Within HISS, a hafnium–oxygen divacancy (V_Hf–V_O) in monoclinic HfO2 [P21/c, no. 14] (on the O site with 3 Hf neighbours at a mean 2.08 Å, net spin 0 μB at charge 0 and 1 μB at charge -1, in a metastable form at charge 0) (remark: one charge is never the lowest (negative U)) is found to have a ΔQ (0/-1) of 5.75 amu^½ Å and a largest shift in atomic position between the relaxed 0 and -1 charge states of 0.94 Å.

Within RPBE at r²SCAN's lattice, the Si-N pair (Si_Ga–N_i) in α-GaN (charge +1, Cs symmetry, local vibrational mode: the 2nd highest of 11, shared by the defect's N and Si) is found to have an ω_harm of 861 cm⁻¹.

Within HSE06, interstitial Pt in zinc-blende GaAs [F-43m] (charge +1, spin 1/2, about C1 symmetry, nucleus: As with 4 Ga at 2.45 to 2.46 Å, 3.77 Å from the atom with the most spin) (remark: the isotropic part lacks core polarization; in a test radical the isotropic part was over 25% off the all-electron value) is found to have a principal HFCC A(⁷⁵As), smallest in magnitude of 16.9 MHz, a ⁷⁵As principal hyperfine coupling constant of intermediate magnitude of 17.5 MHz and a largest-magnitude principal value of the ⁷⁵As hyperfine tensor of 36.1 MHz.

The 36 In atoms in In-Zn-O in the amorphous phase (In:Zn at. ratio 1:1) (defect-free, quenched sample 6) was studied in r2SCAN (remark: not checked against measurements; a learned potential made the glass), where its σ of the initial-state In 1s CLS over atoms equals 0.25 eV, its most negative In 1s core-level binding-energy shift from the average (initial-state approximation) equals -0.53 eV and its max. initial-state In 1s BE shift (vs. the mean of these In atoms) equals 0.48 eV.

Within rev-vdW-DF2, the band of the C-H stretch of CH2 bonded to C and N (the lower in wavenumber of 2 such; 3 modes per cell) at the reacting site after the step O-H* + Hf(NEt2)4 → O-Hf(NEt2)3* + HNEt2 on α-cristobalite SiO2(101) with 4.9 single silanols per nm² (1.6 nm² cell) (remark: the product may have lower forms) is found to have a d_avg of the bonds involved in the stretching mode of 1.113 Å.

N2H4 adsorbed on Ru(0001) precovered with 11.8 F per nm² (1.02 nm² cell) was studied in rev-vdW-DF2, where its Bader charge on the adsorbate (net) equals 0.51 e, its adsorption-induced work function change equals -0.74 eV and its highest adsorbate normal-mode frequency (harmonic approximation) equals 3307 cm⁻¹.

A surface Zn atom (bonded to 2 O and 2 F, and to F of the adsorbate; 2.7 Å below the adsorbate-free surface's top heavy atom) beside reacted XeF2 (split into FXe (on O) and F (on Zn)) on fluorinated wurtzite ZnO(10-10) (F coverage 11.9 nm⁻²) (coverage 0.75 per nm²) was studied in r²SCAN on r²SCAN+rVV10 geometries (remark: the surface is metastable, as it has a lower form; other products may be lower), where its Bader atomic charge q(Zn) in the electronic ground state equals 1.39 e and its Bader charge on core-ionised Zn, counting the hole's positive charge equals 1.99 e.

Ar trapped at a vacancy of N in MoN [Pnma] (Ar next to 6 Mo and 8 N) was studied in r2SCAN, where its ħω_min of the three Ar normal modes (frozen host) equals 36 meV, its Ar LVM energy (middle of 3 modes, fixed host) equals 38 meV and its highest of the three localised-mode energies of argon (frozen host) equals 39 meV.

the reaction Ir(MeCp)(cod)* + O* → Ir(cod)* + cyclo[C(CH3)CH(O)CHCHCH]* on Ir(100) (cod: 1,5-cyclooctadiene) was studied in rev-vdW-DF2 (remark: this method missed its lab check; the path may rise further; only an estimate, as no saddle converged; the top lies below the separated reactants or products), where its activation energy relative to the separately adsorbed reactants equals -0.10 eV.

An O atom (bonded to 3 In and 1 Zn at 2.10 to 2.43 Å) in amorphous indium gallium zinc oxide with an atomic ratio of In:Ga:Zn = 2:1:3 (defect-free, quenched sample 7) was studied in HSE06 on r²SCAN geometries (remark: such values missed their lab check; a learned potential made the glass; the sign means little, as η is near 1), where its C_Q(¹⁷O) equals 3.45 MHz.

Within HSE06, a Re substitutional on Be (Re_Be) in wurtzite BeO (remark: spin-orbit coupling matters here, and is left out; less sure for a partly filled d or f shell; an unsure finite-size correction; the host's gap may be too narrow) is found to have a transition level (4−/5−) above Ev of 8.75 eV and a transition level (4−/5−) below Ec of 0.81 eV.

The Mo-vacancy pair (Mo_In–V_In) in bixbyite In2O3 (on the In site with 6 O neighbours at a mean 2.19 Å and the In site with 6 O neighbours at a mean 2.19 Å, net spin 1 μB at charge +3 and 0 μB at charge +2) was studied in r2SCAN (remark: one charge is never the lowest (negative U); a lower electronic state was found; such values missed their lab check), where its ħΩ (charge +3, +3/+2 configuration coordinate) equals 29 meV, its relaxation energy in charge state +2, from the equilibrium geometry of charge state +3 equals 1.18 eV, its Huang–Rhys factor in charge state +2, starting from the geometry of charge state +3 equals 37 and its ħΩ (charge +2, +3/+2 configuration coordinate) equals 28 meV.

the gas-phase proton-transfer reaction TaH3F2 + H2 → TaH4F + HF was studied in collision-limit rate theory on PBE0-D3(BJ)//ωB97X-D3(BJ) (remark: the same calculation in ωB97M-V missed its lab check on rates; no saddle was found, and the real rate may be far lower), where its upper bound on log10(k∞/cm³ molecule⁻¹ s⁻¹) at 100 °C equals -37.8, its upper bound on log10(k∞/cm³ molecule⁻¹ s⁻¹) at 200 °C equals -31.3, its upper bound on log10(k∞/cm³ molecule⁻¹ s⁻¹) at 300 °C equals -27.1 and its upper bound on log10(k∞/cm³ molecule⁻¹ s⁻¹) at 400 °C equals -24.1.

Within r2SCAN, Al2Pt [Fm-3m, no. 225] (fluorite-type structure, under a constant hydrostatic tension of 2 GPa, in tension along [100], other stresses relaxed, stress and strain counted from the hydrostatic state) is found to have a relative change in volume ΔV/V0 under 1% tensile strain of 0.2 %, a relative change in volume ΔV/V0 under 2.5% tensile strain of 0.6 %, a relative change in volume ΔV/V0 under 5% tensile strain of 1.1 % and a relative change in volume ΔV/V0 under 7.5% tensile strain of 1.6 %.

An Y substitutional on Nb (Y_Nb) in ferroelectric NbLiO3 [R3c, no. 161] was studied in HSE06 (remark: the host's gap is unsure), where its transition level (0/2−) above Ev equals 1.53 eV and its transition level (0/2−) below Ec equals 3.60 eV.

Within HSE06 (partly with r²SCAN force constants) + T-matrix and Boltzmann transport, B on Se's site in zinc-blende ZnSe [F-43m] (charge -1, 2 unpaired electrons, no free-carrier scattering, 1e20 defects/cm³) (remark: the same calculation in r2SCAN missed its lab check on dopants that give free carriers; the defect's scattering is probably a little low; leaves out scattering by the defect's spin or reorientation; from a small supercell, whose images affect the defect strongly) is found to have an average inverse relaxation time for phonon-defect scattering at 0.5 THz of 0.053 ns⁻¹, an average inverse relaxation time for phonon-defect scattering at 1 THz of 0.90 ns⁻¹, an average inverse relaxation time for phonon-defect scattering at 1.5 THz of 8.1 ns⁻¹, an average inverse relaxation time for phonon-defect scattering at 2 THz of 43 ns⁻¹ and an average inverse relaxation time for phonon-defect scattering at 3 THz of 67 ns⁻¹.

The etch step Cl2(g) → Cl (on a further Si) + Cl (on a further Si), with the surface's Si-Si and Si-Si parted, and Si-H formed (the first reaction of Cl2 near the Si-Si back bond of (*Si)SiCl3; once the site has reacted with 2 HCl) on Si(111) with every top Si atom bearing a single H (1.15 nm² cell) was studied in r²SCAN+rVV10, where its Cl-Cl distance at the transition state, a bond that the reaction breaks equals 2.44 Å and its ν_imag of the transition state (lower bound) equals 319 cm⁻¹.

a shorted capacitor of tetragonal (P4mm) PbZr0.5Ti0.5O3 (001) between Al(001) electrodes (16 cation planes thick, ending in (Zr,Ti)O2 below and PbO above, ordered alloy, fcc Al strained to fit the film, abrupt single-domain model) was studied in r²SCAN+rVV10 (remark: not checked against measurements; an electrode reconstructed; carriers spilled into the film in r2SCAN+rVV10, so barriers and fields reflect a pinned band edge, not the interface; such voltages were far off in lab checks, mostly with the wrong sign), where its built-in potential Vbi (n-type Schottky barrier at the top electrode minus that at the bottom, at D = 0) equals 0.80 V.

The Hf-Hf pair (Hf_Al–Hf_Al) in alpha-Al2O3 [R-3c, no. 167] (charge +1, spin 1/2, about D3 symmetry, nucleus: O with 2 Al at 1.87 Å and 2 Hf at 2.15 Å, 2.15 Å from the atom with the most spin, mean of 3 alike) was studied in HSE06, where its ¹⁷O Fermi contact term equals -10.3 MHz, its ¹⁷O anisotropic hfi parameter (A∥ − a)/2 equals -5.32 MHz, its eQV_zz/h at the ¹⁷O nucleus equals -2.83 MHz, its electric field gradient asymmetry parameter equals 0.69, its ∫(ρ↑ − ρ↓) dV over the atom's Voronoi cell equals 0.055 electrons and its site-projected net spin of s character (PAW sphere) equals 0.001 electrons.

Within HISS, a Cu substitutional on Zr (Cu_Zr) in monoclinic ZrO2 (net spin 1 μB at charge 0 and 0 μB at charge -1) (remark: the spin is unsure; this method missed its lab check) is found to have an acceptor level (0/1−) above Ev of 1.64 eV and an acceptor level (0/1−) below Ec of 4.50 eV.

Within r²SCAN+rVV10 on rev-vdW-DF2 geometries, an ordered monolayer of the silanetriol C11H24O3Si (O-H* + R-Si(OH)3 → O-Si(OH)2R* + H2O, R = undec-10-enyl) on (0001) surface of β-Si3N4 with OH and NH coverages of 6.0 and 6.0 nm⁻² (remark: not checked against measurements; the silanes aren't cross-linked; the uncoated surface has a lower, rebuilt form; a small difference, which magnifies errors) is found to have a reaction energy ΔEr per molecule inserted into the monolayer (from 2.00 to 4.00 molecules/nm², negative if downhill) of -0.7 eV.

the reaction Ti(CH3)(Cp)* → Ti(Cp)* + CH3* on Si/Ti-terminated Ti5Si3(0001) was studied in r²SCAN+rVV10//rev-vdW-DF2 (remark: this method puts whole depositions too far uphill; run without spin, with rev-vdW-DF2's change with spin added; the program warned about an electronic state), where its surface reaction energy ΔE, each adsorbate in its own cell equals -0.83 eV.

a regular Si-Si bond with added OH near the interface of SiO2 on Si0.75Ge0.25(001) strained to Si (1.6 Å into the Si0.75Ge0.25 from interface 1) was studied in HISS (remark: one site in one model; a lower structure may be missing; not checked against measurements), where its binding energy of OH at the defect relative to a free OH radical (positive if bound), same charge +1 before and after equals 4.77 eV, its binding energy (positive if bound) relative to a free OH radical, Fermi level at the VBM of Si0.75Ge0.25 equals 3.74 eV and its energy released on binding a free OH radical, Fermi level at the middle of the Si0.75Ge0.25 band gap equals 3.16 eV.

the reaction Rh(acac)(CO)2* + O* → Rh(CH3C(O)CHC(CH2)O)(CO)2* + OH* on Rh(211) precovered with 7.9 O per nm² (1.78 nm² cell, acac: acetylacetonate) was studied in harmonic transition-state theory on RPBE//rev-vdW-DF2 (remark: the surface itself rearranges; the layer rearranges into a higher form than its reference, and a lower one may exist; the barrier may be too high, as the path starts above the reactants' lowest state; may be too fast, as any rise to the separated fragments isn't counted), where its common logarithm of the rate constant of the forward reaction in s⁻¹ per site, at 200 °C and unit coverages equals -17.0, its common logarithm of the rate constant of the forward reaction in s⁻¹ per site, at 300 °C and unit coverages equals -11.9 and its common logarithm of the rate constant of the forward reaction in s⁻¹ per site, at 400 °C and unit coverages equals -8.4.

The C-C pair (C_N–C_N) in w-AlN (charge +3, spin 1/2, about Cs symmetry, nucleus: C with 1 C at 1.34 Å and 4 Al at 1.93 to 2.30 Å, part of the defect, 1.34 Å from the atom with the most spin) was studied in DD-PBE0 on HSE06 geometries, where its isotropic HFCC for ¹³C equals 5.59 MHz, its b(¹³C) (where A∥ = a + 2b) equals 28.7 MHz and its ∫(ρ↑ − ρ↓) dV over the atom's Voronoi cell equals 0.287 electrons.

An In atom (neighbours O at 2.09, 2.14, 2.14, 2.17 and 2.26 Å; nearest metal Ga at 3.07 Å; 6.3 Å from the defect) at an O vacancy holding one H (charge 0; as H on metal; the missing O was bonded to 2 In and 2 Ga; nearest metals Ga at 1.8 Å, In at 2.0 Å, In at 2.3 Å, Ga at 2.5 Å and Ga at 3.7 Å) in amorphous In-Ga oxide (In:Ga = 1:2) was studied in r2SCAN (remark: a learned potential made the glass; it may ionize in a larger cell; this form is never the stable one in HSE06), where its spin-up minus spin-down s-electron count in the atomic PAW sphere equals 0.002 electrons, its p-projected spin density integrated over the atomic PAW sphere equals 0.000 electrons and its nd↑ − nd↓ in the atom's PAW sphere equals 0.000 electrons.

Within r2SCAN, Cl in an interstitial position (Cl_i) in Nb2N [P-31m, no. 162] (another low site, Cl takes a site of N and pushes that atom out, Cl next to 6 Nb, host N displaced off the lattice sites, 0.04 Å from the nearest ideal N site) is found to have a ħω_min of the three Cl normal modes (frozen host) of 41 meV, a Cl LVM energy (middle of 3 modes, fixed host) of 44 meV and a highest of the three localised-mode energies of chlorine (frozen host) of 46 meV.

Within G0W0@ωB97X-D3(BJ)//ωB97X-D3(BJ), gaseous Ir(acac)(CO)2 (name: (acetylacetonato)dicarbonyliridium) (remark: not checked against measurements) is found to have a binding energy of occupied level 13, counted from the highest, with levels of like energy grouped of 14.9 eV, a binding energy of occupied level 14, counted from the highest, with levels of like energy grouped of 15.3 eV, a binding energy of occupied level 15, counted from the highest, with levels of like energy grouped of 15.4 eV, a binding energy of occupied level 16, counted from the highest, with levels of like energy grouped of 15.6 eV, a binding energy of occupied level 17, counted from the highest, with levels of like energy grouped of 15.7 eV and a binding energy of occupied level 18, counted from the highest, with levels of like energy grouped of 15.9 eV.

Within r2SCAN, Ga on Si's site next to P on C's site in 4H-SiC [P63mc] (4H polytype, charge 0, on the C site with 4 Si at 1.89 Å and the Si site with 4 C at 1.89 to 1.90 Å) is found to have an average Bader charge of 2 C atoms 2.4 Å from the defect center of -2.54 e, a net atomic charge from Bader analysis for one C atom 2.5 Å from the center of the defect of -2.53 e, an average Bader charge of 3 Si atoms 2.7 Å from the defect center of 2.72 e, an average Bader charge of 2 Si atoms 3.2 Å from the defect center of 2.77 e, an average Bader charge of 2 Si atoms 3.6 Å from the defect center of 2.79 e and an average Bader charge of 2 Si atoms 3.8 Å from the defect center of 2.78 e.

Within LAK on r²SCAN geometries, an O atom (bonded to 1 In, 2 Ga and 1 Zn; 3.92 Å from the defect) at interstitial H (charge -1; as a hydroxyl; nearest metals Zn at 2.2 Å, In at 2.4 Å, In at 2.6 Å, In at 2.8 Å and Ga at 3.3 Å) in amorphous indium gallium zinc oxide with an atomic ratio of In:Ga:Zn = 2:3:1 (remark: such values missed their lab check; a learned potential made the glass; metals trap two of the electrons, and in HSE06 such forms are almost never as stable as charge +1) is found to have a C_Q(¹⁷O) of 2.30 MHz.

Within r2SCAN, antipolar orthorhombic Pbca HfO2 with cation fractions of 6.25% magnesium and 12.5% niobium (stress-free, one quasi-random Hf26Nb4Mg2O64 cell) (remark: not checked against measurements) is found to have a shortest pseudocubic lattice parameter of 4.982 Å, an intermediate pseudocubic lattice parameter of 5.047 Å and a longest pseudocubic lattice parameter of 5.208 Å.

Mg_Co in CoSi2(110) (Co/Si-terminated, site depth 1.9 Å) (Mg relaxes off the site) was studied in rev-vdW-DF2 (remark: this method missed its lab check on pure metals; a host atom moved far off its site; metastable, as the impurity lies over 1 eV lower away from the site), where its Mg_Co defect formation energy (μ_Mg from solid Mg, μ_Co from ferromagnetic bulk Co) equals 2.07 eV and its segregation energy relative to the equivalent site 3.8 Å below the surface (negative if this site is favored) equals -1.11 eV.